Calculated properties

BaCrF5 (space group P212121) by HSE06 -> calculated least direct gap 5.85 eV, calculated band gap with spin-orbit coupling 5.84 eV